Ni diffusion along the Cu(111)/β-Si3N4(0001) coincidence interface, 9:1 lattice match, 0° rotation, strains of -0.3% and -0.3% in Si3N4; DFT (PBEsol) (remark: the same calculation in r2SCAN missed its lab check; an idealized interface); Em of the Ni–vacancy complex on Cu sites, ∥ [-101] 1.35 eV; Em of the Ni–vacancy complex on Cu sites, ∥ [1-21] 1.35 eV; Ni interstitial(cy) migration barrier along [-101] 2.36 eV; Ni interstitial(cy) migration barrier along [1-21] 2.36 eV